Computed values

| crystal | space group | theory | cohesive energy with spin-orbit coupling [eV/atom] |
|---|---|---|---|
| LaTaO4 | I41/a | DFT-r2SCAN | 7.29 |
| Y9Mg4Pt | P63/mmc | DFT-r2SCAN | 3.77 |